clean RuAl(110) surface, ordered monolayer of the alkyne C14H26 (R-C≡CH → RCC* + ½ H2, R = dodecyl); BEEF-vdW on rev-vdW-DF2 geometries (remark: not checked against measurements; r2SCAN+rVV10's magnetism here may be an artefact; a small difference, which magnifies errors); ΔE per added molecule (3.19 → 3.99 molecules/nm², ΔE < 0 favorable): -3.4 eV; ΔE per added molecule (3.99 → 5.32 molecules/nm², ΔE < 0 favorable): -0.8 eV
bare tetragonal SrTiO3(001), TiO2-ended, ordered monolayer of the phosphonic acid C18H39O3P (R-PO(OH)2 → RPO3H* + H*, R = octadecyl, H* on a surface anion); r²SCAN+rVV10 on rev-vdW-DF2 geometries (remark: not checked against measurements; a small difference, which magnifies errors); ΔE per added molecule (2.20 → 3.30 molecules/nm², ΔE < 0 favorable): -5.6 eV; ΔE per added molecule (3.30 → 4.95 molecules/nm², ΔE < 0 favorable): -2.6 eV
(0001) face of bare cobalt, ordered monolayer of the phosphonic acid C12H24F3O3P (R-PO(OH)2 → RPO3H* + ½ H2, R = 12,12,12-trifluorododecyl); optB88-vdW on rev-vdW-DF2 geometries (remark: not checked against measurements; a small difference, which magnifies errors); ΔE per added molecule (3.17 → 3.81 molecules/nm², ΔE < 0 favorable): -3.3 eV; ΔE per added molecule (3.81 → 4.76 molecules/nm², ΔE < 0 favorable): -3.3 eV
clean AlN(10-10) surface, ordered monolayer of the phosphonic acid C11H25O3P (R-PO(OH)2 → RPO3H* + H*, R = undecyl, H* on a surface anion); BEEF-vdW on rev-vdW-DF2 geometries (remark: not checked against measurements; a small difference, which magnifies errors; at one density or more, protons moved, so the layer isn't quite the equation's product; at one density or more, the molecules pull a cation off the surface, and may etch it); ΔE per added molecule (3.24 → 4.32 molecules/nm², ΔE < 0 favorable): -3.3 eV